Y2ZrSi2 in P4/mbm by r2SCAN → magnetic moment 0.0 μB per atom